Within r²SCAN + spin-orbit coupling, Sn2ClF3 (space group P2_13, cubic) is found to have a valence spin splitting of 7 meV, a conduction spin splitting of 31 meV and a conduction spin splitting coefficient α of 0.34 eV Å.
Ba4Ca5 (space group I4/mmm, tetragonal) was studied in DFT (r2SCAN), where its volume equals 53.2 Å³ per atom.
MgPd2Si2 (space group Fmmm, orthorhombic) was studied in DFT (r2SCAN), where its theoretical band gap equals 0.00 eV.
SrLa2Sn2 (space group P4/mbm, tetragonal) was studied in DFT (r2SCAN), where its nearest neighbours (Sn–Sn) equals 2.89 Å, its nearest neighbours (Sr–Sn) equals 3.39 Å and its nearest neighbours (La–Sn) equals 3.42 Å.
Within DFT (r2SCAN), ScZr2Cu2 (space group P4/mbm, tetragonal) is found to have a states at the Fermi level of 1.04 per eV per atom.
Within r²SCAN+rVV10, NaSn(HPO4)F (space group Pnma, orthorhombic) is found to have an electrons per atom (filled shells, P 3p) of 1.1, a band centre from the valence band top (filled shells, P 3p) of -6.19 eV, an electrons per atom (filled shells, O 2p) of 5.0, a band centre from the valence band top (filled shells, O 2p) of -4.01 eV, an electrons per atom (filled shells, F 2p) of 5.7 and a band centre from the valence band top (filled shells, F 2p) of -3.93 eV.
C10H8O3 (space group P-1) was studied in r²SCAN+rVV10 shifted to the HSE06 gap, where its refractive index at long wavelengths equals 1.82, its electronic permittivity equals 3.33, its refractive index at 589 nm equals 1.88, its birefringence at long wavelengths equals 0.483, its birefringence at 589 nm equals 0.558 and its Abbe number equals 17.
Within r²SCAN+rVV10, Cs2Ce2CrSe6 (space group C2/m, monoclinic) is found to have a theoretical whole band gap of the insulating spin of 1.92 eV.
La2RuIr3 (space group P6_3/mmc, hexagonal) was studied in DFT (r2SCAN), where its nearest neighbours (Ru–Ir) equals 2.71 Å and its nearest neighbours (La–Ir) equals 3.16 Å.
La2Ag3In (space group Fmmm, orthorhombic) was studied in DFT (r2SCAN), where its absorption of a small sphere in water (400 to 700 nm) equals 27 μm²/μm³ and its absorption of a small sphere in water (700 to 1350 nm) equals 5.7 μm²/μm³.
MgAg6In (space group P4/mmm, tetragonal) was studied in DFT (r2SCAN), where its wavelength (dip in reflectance) equals 460 nm and its reflectance (dip in reflectance) equals 58 %.
RbMnPaS3 (space group Cmcm) was studied in r²SCAN+rVV10, where its states at the Fermi level equals 0.11 per eV per atom.
antimony thiophosphate (space group P-1, triclinic) was studied in r²SCAN+rVV10, where its nearest neighbours (P–S) equals 2.04 Å and its nearest neighbours (Sb–S) equals 2.52 Å.
Fe6OF11 (space group Amm2, orthorhombic) was studied in r²SCAN+U, where its hole mass (along a) equals 6.5 m_e.
The 99Ru Mössbauer spectrum of Zr6RuAs2 (space group P-62m, hexagonal) was studied in DFT (r2SCAN), where its isomer shift against Ru metal (Ru) equals 0.32 mm/s, its quadrupole coupling (Ru) equals 1.24 mm/s, its field gradient Vzz (Ru) equals 16.0 ×10²¹ V/m² and its field gradient's asymmetry (Ru) equals 0.00.
Within DFT (r2SCAN), TlYP2S6 (space group P2_1, monoclinic) is found to have a band centre from the valence band top (filled shells, S 3p) of -2.49 eV.